[LDA + Kubo-Greenwood on PBEsol geometries] Mo [Im-3m], randomly placed Zn atoms on Mo sites, 12.0 per 100 lattice sites, atoms at rest, averaged over directions: ρ0 = 66.6 μΩ cm, residual resistivity per unit defect concentration = 5.5 μΩ cm per % of sites
[DFT-r2SCAN] m-ZrO2, C_O center, on the O site with 3 Zr neighbours at a mean 2.09 Å, net spin 1 μB at charge +5 and 0 μB at charge +4, in a metastable form at charge +5 (remark: it has rearranged away from the named sites; one charge is never the lowest (negative U); from an extrapolated curve; such barriers missed their lab check, and real ones can be far lower): ΔEb for e⁻ capture (Marcus), initial charge state +5 = 0.45 eV
[LAK ΔSCF on r2SCAN geometries] a-InGaZnO (In:Ga:Zn = 3:1:1), In atom (with a share of the trapped electrons; neighbours O at 2.12, 2.16, 2.18 and 2.44 Å; nearest metal Ga at 2.70 Å; 1.44 Å from the defect) at an O vacancy with one H 2.9 Å away (charge -1; as H on metal; the missing O was bonded to 2 In, 1 Ga and 1 Zn; the metals nearest to the vacant site are In at 1.4 Å, Ga at 1.7 Å, In at 2.5 Å, Zn at 2.5 Å and In at 3.6 Å) (remark: not checked against measurements; a learned potential made the glass; metals trap two of the electrons, and in HSE06 such forms are almost never as stable as charge +1; without the cell's charged background, about 0.2 eV higher per unit of positive charge): ΔBE(In 3d) relative to the In mean in the defect-free film = -0.23 eV
[LAK on r2SCAN geometries] amorphous Ga-Zn oxide (Ga:Zn = 1:2), O atom (bonded to 1 Ga and 3 Zn; 2.88 Å from the defect) at an O vacancy holding one H (charge -1; as H on metal; the missing O was bonded to 1 Ga and 3 Zn; nearest metals Ga at 1.8 Å, Zn at 2.1 Å, Zn at 2.2 Å, Zn at 2.8 Å and Zn at 3.2 Å) (remark: such values missed their lab check; a learned potential made the glass; metals trap two of the electrons, and in HSE06 such forms are almost never as stable as charge +1): NQCC C_Q for ¹⁷O = -2.36 MHz
[transition-state theory on HSE06-D3(BJ)//r2SCAN+rVV10] Si(110):H (1 H per top Si), etch step (*Si)(*SiH)2Si• + CH3Cl(g) → (*Si)(*SiH)2SiCl + CH3(g) (the dangling bond taking Cl from CH3Cl), 1.25 nm² cell (remark: this method missed its lab check on barriers; semilocal DFT tends to lower or remove radicals' barriers): log₁₀ of the barrier-crossing rate (s⁻¹ per free site) from the gas phase at 25 °C and 1 Torr = -0.2, log₁₀ of the barrier-crossing rate (s⁻¹ per free site) from the gas phase at 250 °C and 1 Torr = 1.3, log₁₀ of the barrier-crossing rate (s⁻¹ per free site) from the gas phase at 600 °C and 1 Torr = 2.3, base-10 logarithm of the first-order rate constant in s⁻¹ for reaction of the adsorbed reactant at 25 °C = 5.9, base-10 logarithm of the first-order rate constant in s⁻¹ for reaction of the adsorbed reactant at 250 °C = 8.6
[DFT-HSE06] MgO, Li_Mg-Li_Mg associate, charge -1, spin 1/2, about C2v symmetry, nucleus: Mg with 6 O at 2.07 to 2.13 Å, 2.13 Å from the atom with the most spin, mean of 2 alike (remark: HSE06, which gave the structure, may spread the hole too far; the isotropic part lacks core polarization): ²⁵Mg principal hyperfine coupling constant of smallest magnitude = 1.65 MHz, ²⁵Mg principal hyperfine coupling constant of intermediate magnitude = 2.34 MHz, ²⁵Mg principal hyperfine coupling constant of largest magnitude = 2.35 MHz
[CCSD(T)//ωB97X-D3(BJ)] the gas-phase dissociative ionization e⁻ + BMe2(StBu) → BMe(StBu)⁺ + CH3 + 2 e⁻ (remark: not checked against measurements): thermochemical onset at 0 K = 10.20 eV
[HSE06 ΔSCF on r2SCAN+rVV10 geometries] hydroxylated m-HfO2(-111) slab with 2.3 singly coordinated and 2.3 bridge-bonded OH groups per nm² of surface, Ni atom (in C3NiO3; bonded to 3 C, and to O of the surface) of the adsorbed product of the step Ni(CO)4 → Ni(CO)3* + CO, coverage 0.76 per nm² (remark: its lab check passed, but had no case like this; its calibration, in a metal, may not carry over; the product may have lower forms; less sure for a transition metal in a compound): Ni 2p3/2 core ionization energy (relative to the vacuum level of the surface with no adsorbate, calibrated using one experimental peak) = 859.87 eV